4H-carborundum (space group P6₃mc), complex of a missing Si atom and interstitial O, in its lowest form at each charge; DD-r2SCAN (remark: not checked against measurements); relaxation volume of the defect with charge -1, electron chemical potential at the VBM 1.5 Å³; relaxation volume for q = -1, EF at the CBM 1.0 Å³; slope of defect formation energy vs. (001) biaxial tensile strain, charge state -1, Fermi level at VBM 109 meV/%; lowest slope of formation energy vs. tensile strain among defect orientations, uniaxial stress along [100], charge -1, Fermi level at the valence band maximum -21 meV/%; upper limit over orientations of the formation energy vs. tensile strain slope, uniaxial stress along [100], charge -1, Fermi energy at the valence band edge 171 meV/%